Within r2SCAN+rVV10, Ba8IrF2 in C2/m is found to have a total magnetic moment per atom of 0.13 μB per atom.
Cu2Mn2O7 in Fdd2 was studied in r2SCAN+U, where its total magnetic moment per atom equals 0.18 μB per atom.
Within r²SCAN, Gd3Sc2S7 in Cm is found to have a total magnetic moment per atom of 0.58 μB per atom.
Within r2SCAN+rVV10, K3La2USe6 in C2/m is found to have a total magnetic moment per atom of 0.00 μB per atom.
BaGd2NiO5 in Immm was studied in r2SCAN+U, where its total magnetic moment per atom equals 0.00 μB per atom.
Within r²SCAN, Sr2CuUS5 in Cmc2_1 is found to have a total magnetic moment per atom of 0.00 μB per atom.
La2Co4GaAl in P-3m1 was studied in r²SCAN, where its total magnetic moment per atom equals 0.76 μB per atom.
CoRh4Ge2 in R-3m was studied in r²SCAN, where its total magnetic moment per atom equals 0.00 μB per atom.